Simulation summary

PBEsol predicts that β-tin Ge (I41/amd) has a density ρ of 6.571 g cm⁻³, an average nearest-neighbor distance of 2.657 Å, a lattice parameter a of 5.128 Å, a unit-cell parameter c of 2.792 Å and a shortest Ge–X distance (X any atom) of 2.657 Å. In the lab, Ge (α, Fd-3m) shows a density of 5.32 g/cm³.
PBEsol gives NiTe (Cmcm) a density ρ of 8.742 g cm⁻³, an average nearest-neighbor distance of 2.612 Å, a lattice parameter a of 3.969 Å, a b lattice parameter of 6.883 Å, a unit-cell parameter c of 5.182 Å and a mean Ni-site bond distance (CN = 8) of 2.623 Å. Experiment gives NiTe (NiAs type, P63/mmc) a density of 8.5 g/cm³ (X-ray density, X-ray powder diffraction).
PBEsol gives Co3 Fe3 Pt1 W1 (P4̄m2) a density ρ of 12.81 g cm⁻³, an average nearest-neighbor distance of 2.532 Å, a lattice parameter a of 3.581 Å, a unit-cell parameter c of 7.313 Å and a mean Fe-site bond distance (CN = 12) of 2.555 Å.
r2SCAN predicts that Al1 Bi1 O6 Sc2 (P6̄m2) has a density ρ of 5.440 g cm⁻³, an average nearest-neighbor distance of 2.035 Å, a lattice parameter a of 3.548 Å, a unit-cell parameter c of 11.81 Å and a mean Bi-site bond distance (CN = 5) of 2.183 Å.
PBE predicts that Cr1 W7 (C2/m) has a density ρ of 17.78 g cm⁻³, an average nearest-neighbor distance of 2.717 Å, a lattice parameter a of 5.458 Å, a b lattice parameter of 8.899 Å, a unit-cell parameter c of 5.465 Å and a conventional-cell β of 109.6 °.
rev-vdW-DF2 predicts that Cd1 Cu1 Ge2 O4 (P4mm) has a density ρ of 6.172 g cm⁻³, an average nearest-neighbor distance of 2.072 Å, a lattice parameter a of 3.174 Å, a unit-cell parameter c of 10.29 Å and a mean Cu-site bond distance (CN = 6) of 2.157 Å.
PBE gives Li2 O6 Ta1 V1 (R3̄) a density ρ of 5.605 g cm⁻³, an average nearest-neighbor distance of 1.921 Å, a lattice parameter a of 5.079 Å, a unit-cell parameter c of 13.60 Å and a mean V-site bond distance (CN = 6) of 1.888 Å.
PBE gives O4 Si1 Zr1 (Cmmm) a density ρ of 4.810 g cm⁻³, an average nearest-neighbor distance of 1.867 Å, a lattice parameter a of 6.414 Å, a b lattice parameter of 6.613 Å, a unit-cell parameter c of 2.984 Å and a mean Si-site bond distance (CN = 6) of 1.859 Å. Measurements on O4 Si1 Zr1 (zircon, I41/amd) find a density of 4.7 g/cm³ (mineral).
PBEsol predicts that In1 N4 Sc2 Y1 (I4̄m2) has a density ρ of 5.866 g cm⁻³, an average nearest-neighbor distance of 2.241 Å, a lattice parameter a of 4.629 Å, a unit-cell parameter c of 9.241 Å and a mean In-site bond distance (CN = 6) of 2.351 Å.
PBEsol predicts that zinc-blende CdTe (F-43m) (+1% biaxial strain in the (110) plane) has a density ρ of 5.761 g cm⁻³, an average nearest-neighbor distance of 2.818 Å, a smallest first-neighbour distance of cadmium of 2.818 Å, a distance from cadmium to the furthest atom in its first coordination sphere of 2.826 Å and an ε_⊥ (normal to the (110) plane) of -0.920 %. When unstrained CdTe (F-43m) is measured, the density is 5.854 g/cm³ (given as specific gravity).
PBEsol gives Cl1 Ga1 Mn1 Se2 (P2/m) (remark: not the ground state) a density ρ of 4.788 g cm⁻³, an average nearest-neighbor distance of 2.523 Å, a lattice parameter a of 3.884 Å, a b lattice parameter of 3.593 Å, a unit-cell parameter c of 8.021 Å and a conventional-cell β of 99.81 °.
PBEsol predicts that ordered Hg₁.₅Zn₁.₅Ga (Amm2) has a density ρ of 10.25 g cm⁻³, an average nearest-neighbor distance of 2.742 Å, a lattice parameter a of 5.131 Å, a b lattice parameter of 6.464 Å, a unit-cell parameter c of 9.159 Å and a mean Hg-site bond distance (CN = 12) of 3.036 Å.
PBE predicts that Ag1 Ni1 P1 (Pnma) has a density ρ of 7.739 g cm⁻³, an average nearest-neighbor distance of 2.432 Å, a lattice parameter a of 6.492 Å, a b lattice parameter of 3.896 Å, a unit-cell parameter c of 6.704 Å and a mean Ag-site bond distance (CN = 13) of 2.847 Å.
PBE predicts that Ga2Al3N4As (R3m) has a density ρ of 4.369 g cm⁻³, an average nearest-neighbor distance of 1.982 Å, a lattice parameter a of 3.107 Å, a unit-cell parameter c of 47.91 Å and a mean N-site bond distance (CN = 4) of 1.919 Å.
PBEsol predicts that ScAlO3 (R32) (R3 order with 43% unlike pairs) has a density ρ of 3.965 g cm⁻³ and an average nearest-neighbor distance of 1.956 Å. In experiments on ScAlO3 (perovskite, Pnma), the density is 4.28 g/cm³.
PBEsol predicts that In1 Li1 O1 (P4/mmm) has a density ρ of 5.787 g cm⁻³, an average nearest-neighbor distance of 2.147 Å, a lattice parameter a of 2.981 Å, a unit-cell parameter c of 4.447 Å and a mean Li-site bond distance (CN = 2) of 2.108 Å.
PBE+D3(BJ) predicts that Janus PtSSe (P3m1 atomic arrangement with 50% mixed pairs) has a density ρ of 9.224 g cm⁻³ and an average nearest-neighbor distance of 2.450 Å.
PBE predicts that elpasolite Cs₂KGaF₆ has a density ρ of 4.213 g cm⁻³, an average nearest-neighbor distance of 2.283 Å, a lattice parameter a of 9.167 Å and a mean K-site bond distance (CN = 6) of 2.628 Å.
r2SCAN gives Ca1 P2 Pt2 (I4/mmm) a density ρ of 9.663 g cm⁻³, an average nearest-neighbor distance of 2.501 Å, a lattice parameter a of 4.241 Å, a unit-cell parameter c of 9.405 Å and a mean Pt-site bond distance (CN = 4) of 2.460 Å.
LDA gives HfTiTaN3 (P-3m1) (P-3m1 order with 0% unlike pairs) a density ρ of 12.21 g cm⁻³, an average nearest-neighbor distance of 2.155 Å, a lattice parameter a of 3.065 Å and a unit-cell parameter c of 15.02 Å.
PBE+D3(BJ) gives Au1 Cl4 Ga1 (C2/m) a density ρ of 4.825 g cm⁻³, an average nearest-neighbor distance of 2.440 Å, a lattice parameter a of 11.66 Å, a b lattice parameter of 3.555 Å, a unit-cell parameter c of 6.958 Å and a conventional-cell β of 102.8 °.
PBE+D3(BJ) gives I1 S1 Sb1 (P2₁/m) a density ρ of 4.909 g cm⁻³, an average nearest-neighbor distance of 2.723 Å, a lattice parameter a of 9.298 Å, a b lattice parameter of 4.050 Å, a unit-cell parameter c of 10.09 Å and a conventional-cell β of 90.69 °. As measured, I1 S1 Sb1 (phase not stated) has a density of 5.2 g/cm³ (X-ray).
PBEsol gives C15 TiCo₂ a density ρ of 7.856 g cm⁻³, an average nearest-neighbor distance of 2.447 Å, a lattice parameter a of 6.544 Å and a mean Ti-site bond distance (CN = 16) of 2.743 Å. When it is measured, a = 6.69 Å (MgCu2 type (C15)).
PBEsol gives Pt2SiGe3 (Cm) a density ρ of 9.039 g cm⁻³, an average nearest-neighbor distance of 2.381 Å, a lattice parameter a of 13.41 Å, a b lattice parameter of 3.941 Å, a unit-cell parameter c of 4.535 Å and a conventional-cell β of 102.8 °.